crystal & space group & system & method & remark & result \\
\hline
CrS$_2$ & I$\bar{4}$2d & - & TPSS & doubtful: the average over energy may be far from the value at the Fermi level itself, and can even change the other way & density of states within about 0.4 eV of the Fermi level 0.399 states/eV per atom; spin polarisation near the Fermi level 90.99 % \\
MoGeSi & I4mm & - & DFT (PBE) & - & density of states within about 0.4 eV of the Fermi level 0.193 states/eV per atom \\
ZrC & P6$_3$/mmc & - & WC & - & density of states within about 0.4 eV of the Fermi level 0.168 states/eV per atom \\
FeNiB2 & Pmn21 & - & DFT (PBE) & - & density of states within about 0.4 eV of the Fermi level 0.487 states/eV per atom \\
FeCo2Ni & P3m1 & - & DFT (PBEsol) & - & density of states within about 0.4 eV of the Fermi level 1.070 states/eV per atom; spin polarisation near the Fermi level -34.81 %; largest spin moment on one atom 2.272 μB \\
NbSSe & P-6m2 & - & PBE+D3(BJ) & doubtful & density of states within about 0.4 eV of the Fermi level 0.692 states/eV per atom \\
NbMoNi$_6$ & Pmm2 & (1,1) superlattice & DFT (PBEsol) & - & density of states within about 0.4 eV of the Fermi level 0.772 states/eV per atom \\
CrMoN$_2$ & P3m1 & (2,2) superlattice & DFT-LDA & - & density of states within about 0.4 eV of the Fermi level 0.541 states/eV per atom \\
Pd$_2$SnPtTe$_4$ & Pm & (1,1) superlattice & DFT (PBEsol) & - & density of states within about 0.4 eV of the Fermi level 0.514 states/eV per atom \\
Zr$_2$HfCN$_2$ & I4/mmm & - & DFT (PBE) & - & density of states within about 0.4 eV of the Fermi level 0.260 states/eV per atom \\
fcc Ir & Fm-3m & - & RPBE & doubtful & density of states within about 0.4 eV of the Fermi level 1.027 states/eV per atom \\
ZrClF & P6$_3$/mmc & - & DFT (PBE) & - & density of states within about 0.4 eV of the Fermi level 0.890 states/eV per atom \\
Mn$_2$S$_2$TeSe & P2/m & (2,2) superlattice & LDA (VWN) & - & density of states within about 0.4 eV of the Fermi level 0.567 states/eV per atom; spin polarisation near the Fermi level -24.45 %; largest spin moment on one atom 2.689 μB \\
In$_4$N$_2$SbAs & Pmm2 & (2,2) superlattice & r2SCAN+D4 & - & density of states within about 0.4 eV of the Fermi level 0.223 states/eV per atom \\
BaSrPt$_2$Al$_2$ & Pmm2 & (2,2) superlattice & DFT (PBE) & - & density of states within about 0.4 eV of the Fermi level 0.638 states/eV per atom \\
NaInI$_4$ & P3m1 & - & DFT-LDA & - & density of states within about 0.4 eV of the Fermi level 0.708 states/eV per atom \\
PtPdGeSi & Pm & - & AM05 & - & density of states within about 0.4 eV of the Fermi level 0.270 states/eV per atom \\
S2Te2VW & No. 156 & - & r2SCAN meta-GGA & - & density of states within about 0.4 eV of the Fermi level 0.239 states/eV per atom; spin polarisation near the Fermi level -27.54 %; largest spin moment on one atom 0.947 μB \\
NbWRe$_2$P$_4$ & Pmm2 & (1,1) superlattice & revPBE & - & density of states within about 0.4 eV of the Fermi level 0.487 states/eV per atom \\
VWGe2Si2 & Cmmm & - & DFT (PBE) & - & density of states within about 0.4 eV of the Fermi level 0.345 states/eV per atom \\
Hf2N & P42/mnm & - & DFT-LDA & - & density of states within about 0.4 eV of the Fermi level 0.428 states/eV per atom \\
Mg$_2$Pt$_2$TlHgSi$_2$ & P3m1 & (1,1) superlattice & BLYP & - & density of states within about 0.4 eV of the Fermi level 0.342 states/eV per atom \\
Pt$_2$GeSi & Pmc2$_1$ & - & PW91 & - & density of states within about 0.4 eV of the Fermi level 0.264 states/eV per atom \\
SrPtAl & P$\bar{6}$m2 & - & DFT (PBEsol) & - & density of states within about 0.4 eV of the Fermi level 0.602 states/eV per atom \\
ZrTiNbN$_3$ & P3m1 & - & DFT (PBEsol) & - & density of states within about 0.4 eV of the Fermi level 0.391 states/eV per atom \\
NbMoSSe$_3$ & Pmm2 & - & r2SCAN+rVV10 & - & density of states within about 0.4 eV of the Fermi level 0.419 states/eV per atom \\
MnNi$_3$Al$_4$ & P4/mmm & - & DFT (PBE) & - & density of states within about 0.4 eV of the Fermi level 0.463 states/eV per atom; spin polarisation near the Fermi level -13.00 %; largest spin moment on one atom 2.000 μB \\
Ti$_4$GaSn & P$\bar{3}$m1 & (2,2) superlattice & DFT (PBEsol) & - & density of states within about 0.4 eV of the Fermi level 0.954 states/eV per atom \\
SnGe3 & Pmn21 & - & rVV10 & - & density of states within about 0.4 eV of the Fermi level 0.107 states/eV per atom \\
NiAuMg2 & P4/mmm & - & DFT-LDA & - & density of states within about 0.4 eV of the Fermi level 0.463 states/eV per atom \\
YAlGe & Cmcm & - & DFT-LDA & - & density of states within about 0.4 eV of the Fermi level 0.284 states/eV per atom \\
Th$_2$P$_2$SeS & P4mm & (1,1) superlattice & DFT (PBEsol) & doubtful: the cells may differ in a second way, such as a distortion that only some of them made, so their differences needn't come from the stated change & density of states within about 0.4 eV of the Fermi level 0.332 states/eV per atom \\